| Crystal | System | Functional | Remark | Result |
|---|---|---|---|---|
| amorphous GeO₂ network | reaction Ge-O + NH3 → Ge-NH2 + H-O of one molecule with one Ge-O bond, single site chosen for a low-energy product: bond length 1.76 Å, Ge under attack with 4 O neighbors, departing O with 2 Ge neighbors and a bond angle of 142° | PBE0-D3(BJ) on r2SCAN+rVV10 geometries | a learned potential made the glass | calculated gap of the cell at Γ (before the molecule comes) 5.71 eV; calculated gap of the cell at Γ (with the molecule beside it, before it reacts) 5.37 eV; calculated gap of the cell at Γ (at the transition state) 4.94 eV; calculated gap of the cell at Γ (in the product) 5.42 eV |
| amorphous In2O3 | reaction In-O + HBr → In-Br + H-O of one molecule with one In-O bond, at one 2.19 Å bond picked as typical, with the attacked In bonded to 6 O, and the leaving O to 4 In at angles of 97°, 98° and 99° to the bond | PBE0-D3(BJ) on r2SCAN+rVV10 geometries | a learned potential made the glass; the molecule falls apart with no barrier | calculated gap of the cell at Γ (in the product) 2.46 eV |
| densified amorphous SiO2 | reaction Si-O + NH3 → Si-NH2 + H-O of one molecule with one Si-O bond, at one 1.62 Å bond picked as typical, with the attacked Si bonded to 4 O, and the leaving O to 2 Si at an angle of 137° to the bond | PBE0-D3(BJ) on r2SCAN+rVV10 geometries | the glass is a bond-switching model; the attacked bond doesn't fully break | calculated gap of the cell at Γ (at the transition state) 6.97 eV; calculated gap of the cell at Γ (in the product) 7.78 eV |
| amorphous GeSe₂ network | reaction Ge-Se + HF → Ge-F + H-Se of one molecule with one Ge-Se bond, for cleavage of one 2.56 Å bond selected for a low transition-state energy, where the attacked Ge has 2 Se neighbors and the departing Se has 2 Ge neighbors, with an Ge–Se–Ge angle of 111° | PBE0-D3(BJ) on r2SCAN+rVV10 geometries | a learned potential made the glass | calculated gap of the cell at Γ (before the molecule comes) 2.59 eV; calculated gap of the cell at Γ (with the molecule beside it, before it reacts) 2.59 eV; calculated gap of the cell at Γ (at the transition state) 2.54 eV; calculated gap of the cell at Γ (in the product) 2.67 eV |